Formula; Symmetry; System; Method; Remark; Vacuum work function [eV]
HgIrCl6; C2; sheet, 2 layers; BEEF-vdW; -; 7.20
Al₂ZnNi₂ (0001) surface; P-3m1, #164; 14.6 Å thick film; r2SCAN; -; 4.38
Al₈Rh₂Fe; -; (001)-oriented film, approximately 11 Å thick, indexed in the ordered unit cell, with Ga on the outermost Al sites; HISS; doubtful; 4.55
Al₆Ga₂Fe (10-10) surface; P-62m, #189; 6.1 Å thick film; WC; -; 4.36
ZnLaSi (11-20) surface; P-6m2, #187; 10.4 Å thick film; r2SCAN; -; 3.44
AlAuTa₂ (110) surface; P4/mmm, #123; 6.0 Å thick film; r2SCAN+rVV10; -; 4.13
SnRuLa; -; (001)-oriented film, approximately 10 Å thick, indexed in the ordered unit cell, with Y on the outermost La sites; PBEsol; -; 3.32
rutile chromium dioxide (100) surface; P4₂/mnm, #136; 6.6 Å thick film; r2SCAN; -; 6.64